Computed values

crystal  space group  case  functional  result
Mg4SeTe3  R3m  -0.8% biaxial strain in the (0001) plane  MACE-MPA-0 (machine-learned potential)  energy relative to the unstrained cell 0.942 meV/atom; mean in-plane stress, positive in tension -0.591 GPa
TlGaSSe  C2/m, #12  [100] axis strained by +3%, remaining dimensions unchanged  SCAN+rVV10  energy relative to the unstrained cell 5.661 meV/atom; uniaxial stress, positive in tension 2.458 GPa
TaNbCo2Si2  P-4m2, #115  -1.5% (001) biaxial strain  r2SCAN+rVV10  energy relative to the unstrained cell 8.847 meV/atom; mean in-plane stress, positive in tension -6.540 GPa
thortveitite-type In2Si2O7  -  [001] axis strained uniaxially by +2%  r2SCAN  energy relative to the unstrained cell 2.329 meV/atom; uniaxial stress, positive in tension 3.160 GPa
MgZn4Se5  I-4m2, #119  -1.5% (001) biaxial strain  r2SCAN  energy relative to the unstrained cell 2.520 meV/atom; mean in-plane stress, positive in tension -1.169 GPa
3R-MoSSe  R3m, #160  -1.5% (0001) biaxial strain  rev-vdW-DF2  energy relative to the unstrained cell 6.818 meV/atom; mean in-plane stress, positive in tension -3.767 GPa
MgHg4S4Se  R3m, #160  +1.6% (0001) biaxial strain  BEEF-vdW  energy relative to the unstrained cell 3.241 meV/atom; mean in-plane stress, positive in tension 1.196 GPa
AlGaN2  R3m, #160  +0.8% (0001) biaxial strain  PET-OMAD-S+D3(BJ) (machine-learned potential)  energy relative to the unstrained cell 1.921 meV/atom; mean in-plane stress, positive in tension 3.516 GPa
CuNbO3  C2/m, #12  +2.4% (001) biaxial strain  r2SCAN  energy relative to the unstrained cell 4.998 meV/atom; mean in-plane stress, positive in tension 2.400 GPa
CaPtAs2O8  C2/m, #12  +1% (001) biaxial strain  r2SCAN+SOC  energy relative to the unstrained cell 1.013 meV/atom; mean in-plane stress, positive in tension 1.241 GPa
B20 CoSi  P213  +1.2% uniaxial strain along [110]  PBEsol  energy relative to the unstrained cell 1.516 meV/atom; uniaxial stress, positive in tension 3.791 GPa
greenockite (CdS)  -  [0001] axis strained uniaxially by +1%  PBEsol  energy relative to the unstrained cell 0.467 meV/atom; uniaxial stress, positive in tension 0.681 GPa
BeO  P42/mnm, #136  [001] axis strained uniaxially by -0.5%  r2SCAN-L  energy relative to the unstrained cell 0.297 meV/atom; uniaxial stress, positive in tension -2.127 GPa
chalcopyrite CuGaTe2  I-42d, #122  [001] axis strained uniaxially by -0.75%  MACE-MPA-0 (machine-learned potential)  energy relative to the unstrained cell 0.198 meV/atom; uniaxial stress, positive in tension -0.304 GPa
MgZnO2  P-4m2  +2% biaxial strain in the (001) plane  rigid-ion Morse (force field)  energy relative to the unstrained cell 1.752 meV/atom; mean in-plane stress, positive in tension 1.100 GPa
In3Al4P7  R3m, #160  [1-100] axis strained uniaxially by +1.2%  PBEsol+D3(BJ)  energy relative to the unstrained cell 1.057 meV/atom; uniaxial stress, positive in tension 1.266 GPa